First-principles data

According to HSE06, holes in ScHoO3 (space group Pnma) has a thermoelectric power at 600 K and a carrier density of 1e+18 cm⁻³ of 701 μV/K, a thermoelectric power at 600 K and a carrier density of 1e+19 cm⁻³ of 503 μV/K, a thermoelectric power at 600 K and a carrier density of 1e+20 cm⁻³ of 310 μV/K and a thermoelectric power at 600 K and a carrier density of 1e+21 cm⁻³ of 151 μV/K.
At the HSE06 with spin–orbit coupling level, holes in Sr4SbNTe (space group Cmcm) shows a thermoelectric power at 600 K and a carrier density of 1e+18 cm⁻³ of 545 μV/K, a thermoelectric power at 600 K and a carrier density of 1e+19 cm⁻³ of 350 μV/K, a thermoelectric power at 600 K and a carrier density of 1e+20 cm⁻³ of 176 μV/K and a thermoelectric power at 600 K and a carrier density of 1e+21 cm⁻³ of 68 μV/K.
According to r²SCAN with spin–orbit coupling, holes in LaYO2Te (space group I4mm) has a thermoelectric power at 600 K and a carrier density of 1e+18 cm⁻³ of 730 μV/K, a thermoelectric power at 600 K and a carrier density of 1e+19 cm⁻³ of 532 μV/K, a thermoelectric power at 600 K and a carrier density of 1e+20 cm⁻³ of 335 μV/K and a thermoelectric power at 600 K and a carrier density of 1e+21 cm⁻³ of 145 μV/K.
At the HSE06 with spin–orbit coupling level, electrons in rock-salt BaS (space group Fm-3m) shows a thermoelectric power at 600 K and a carrier density of 1e+18 cm⁻³ of -590 μV/K, a thermoelectric power at 600 K and a carrier density of 1e+19 cm⁻³ of -393 μV/K, a thermoelectric power at 600 K and a carrier density of 1e+20 cm⁻³ of -203 μV/K and a thermoelectric power at 600 K and a carrier density of 1e+21 cm⁻³ of -63 μV/K.